Computed values

When a single Ti adatom on clean AlN(10$\bar{1}$0) is calculated with rev-vdW-DF2 (remark: the same calculation in r2SCAN+rVV10 missed its lab check on barriers; the adatom is metastable, as it's lower once it enters or rearranges the surface; assumes that the spin changes freely along the path), the E$_{d}$ (hopping, easiest direction) is 0.827 eV and the E$_{d}$ (hopping, second easiest direction) is 2.625 eV. When Mo/Ag(110) (single adatom) is calculated with r2SCAN+rVV10 (remark: this method missed its lab check on barriers; the adatom is metastable, as it's lower once it enters or rearranges the surface), the E$_{d}$ (hopping, easiest direction) is 0.205 eV, the E$_{d}$ (hopping, second easiest direction) is 1.068 eV and the adatom–substrate atom exchange barrier is 0.205 eV. We ran RPBE on a single Ru adatom on W-substituted Co(0001) (W in 1/4 of the top layer) (remark: not checked against measurements; a lower route may have been missed; functionals disagree on its spin; the added element's arrangement is assumed) and found that its E$_{d}$ (hopping, easiest direction) is 0.230 eV. When a single W adatom on Ir(111) under 3% of biaxial compression is calculated with r2SCAN+rVV10 (remark: not checked against measurements), the E$_{d}$ (hopping, easiest direction) is 0.574 eV.